{"compound": "calcium cobalt nickel phosphide (Ca2CoNi3P4)", "space_group": "P-4m2", "method": "r²SCAN", "lattice constant a [Å]": 3.933, "lattice constant c [Å]": 9.254}
{"compound": "Mg2Cd3Te5", "space_group": "Imm2", "system": "(100) surface, 9.2 Å film", "method": "HSE", "electron affinity [eV]": 3.4}
{"compound": "RhCoHgGa intermetallic", "space_group": "F-43m", "method": "MACE-MPA-0 (machine-learned potential)", "volume [Å³ per atom]": 15}
{"compound": "Pt2AuSn6 intermetallic", "space_group": "P-31m", "system": "(10-10) facet, 17.3 Å film", "method": "GGA-PBEsol", "surface energy [J/m²]": 1.0}
{"compound": "La1 Mg1 N1 O1", "space_group": "Pca21", "method": "HSE", "lattice constant a [Å]": 5.769, "lattice constant b [Å]": 8.090, "lattice constant c [Å]": 5.371, "density [g/cm³]": 5.120, "mean distance to the nearest neighbour [Å]": 2.115, "shortest distance between two atoms [Å]": 1.961}
{"compound": "C2 P1 Sb1 Ti4", "space_group": "P-6m2", "system": "neutral missing P atom, 32-atom cell, from the pure elements", "method": "r²SCAN", "formation energy [eV]": 2.7}
{"compound": "LaRhSn2 intermetallic", "space_group": "Cmcm", "system": "(0 0 1) facet, 6.9 Å film", "method": "GGA-PBEsol", "density of states within about 0.2 eV of the Fermi level [states/eV per atom]": 0.751}
{"compound": "CaIn2Ge2", "space_group": "P-3m1", "method": "HSE", "remark": "doubtful: it includes the strain energy of another functional's geometry", "formation energy [eV per atom]": -0.3}
{"compound": "ferroelectric LiNbO3", "space_group": "R3c", "system": "Cu-on-Li substitution, 25% Cu", "measured": "undoped LiNbO3 (R3c): band gap = 4.0 eV (approximate)", "method": "HSE", "calculated widest gap near the Fermi level [eV]": 2.721, "calculated gap between filled and empty levels [eV]": 2.721}
{"compound": "Ti5Cu3Al2 intermetallic", "space_group": "P3m1", "system": "neutral Al-on-Ti antisite defect (site 4 of 5), 40-atom cell", "method": "r²SCAN", "mean outward shift of the defect site's first shell of neighbours [Å]": -0.015, "largest shift of a host atom [Å]": 0.059}
{"compound": "In4Al3N7", "space_group": "I-4m2", "system": "Pb substituting for In (site 1 of 2), 25% Pb", "method": "LDA", "remark": "doubtful", "net spin moment of the cell [μB]": 0.126, "largest spin moment on one atom [μB]": 0.046}
{"compound": "strontium lanthanum tin oxide (SrLa2SnO6)", "space_group": "P21/c", "system": "(0 0 1) facet, 6.0 Å film", "method": "r2SCAN+D3(BJ)", "electron affinity [eV]": 2.6}
{"compound": "Co2NiAl intermetallic", "space_group": "R3m", "system": "Ru-on-Co substitution (next to 9 Co and 3 Ni), 25% Ru", "method": "GGA-PBEsol", "lattice constant a [Å]": 2.594, "lattice constant c [Å]": 47.56, "mean distance from the doped site to its 12 nearest neighbours [Å]": 2.578, "change in volume per atom [%]": 3.522}
{"compound": "TaV4Mo5 intermetallic", "space_group": "P4/mmm", "method": "GGA-PBEsol", "bulk modulus [GPa]": 242}
{"compound": "Mg2RuPt9 intermetallic", "space_group": "P4/mmm", "system": "Co-on-Ru substitution, 1 in 4", "method": "r²SCAN", "spin polarisation near the Fermi level [%]": 5.02, "largest spin moment on one atom [μB]": 2.334}
{"compound": "vanadium palladium nitride (V3PdN)", "space_group": "R-3m", "system": "S-on-N substitution, 1 in 7", "method": "r²SCAN", "substitution energy [eV]": 3.1}
{"compound": "Al1 As3 Ga5 Sb3", "space_group": "Pm", "system": "Fe-on-Ga substitution (site 3 of 5), 1 in 10", "method": "HSE", "remark": "doubtful: a missing or small moment may come from starting with too little spin, or none", "net spin moment of the cell [μB]": 3, "largest spin moment on one atom [μB]": 3.143}
{"compound": "magnesium cadmium mercury telluride (MgCd6HgTe8)", "space_group": "Pm", "system": "Br-on-Te substitution (site 7 of 8), 1 in 16", "method": "r2SCAN+rVV10", "calculated widest gap near the Fermi level [eV]": 0.790, "calculated gap between filled and empty levels [eV]": 0.000}
{"compound": "Cd5 Mg1 S9 Se3 Zn6", "space_group": "Cm", "system": "close pair", "method": "optB88-vdW+U", "remark": "doubtful: it includes the strain energy of another functional's geometry", "interaction energy of the pair (negative for attraction) [eV]": 0.023}
{"compound": "Fe5Al4Si", "space_group": "P4/mmm", "system": "(101) surface, 8.3 Å film", "method": "r²SCAN", "remark": "doubtful: it includes the strain energy of another functional's geometry", "surface energy [J/m²]": 2.0}
{"compound": "yttrium iron germanide (YFe2Ge2)", "space_group": "I4/mmm", "system": "(1 0 0) facet, 7.9 Å film", "method": "HISS", "magnetic moment [μB per atom]": 1.0}
{"compound": "barium calcium manganese telluride (BaCaMnTe3)", "space_group": "Cmcm", "method": "PBEsol+DMFT", "remark": "not the ground state", "largest lasting moment of a d shell in the paramagnet [μB]": 4.783, "largest instantaneous moment of a d shell [μB]": 4.806}
{"compound": "TiMnFe4 intermetallic", "space_group": "F-43m", "system": "Sc-on-Ti substitution, 1 in 4", "method": "GGA-PBEsol", "substitution energy [eV]": 0.4}
{"compound": "Ag1 As6 Au1 Ca4 Cu8", "space_group": "I-42m", "method": "SevenNet-0 (machine-learned potential)", "highest zone-centre vibration of the computed cell [cm⁻¹]": 256.6, "energy of mixing from Ca2AgCu4As3 and Ca2AuCu4As3 in the P-4m2 structure [meV/atom]": -0.424}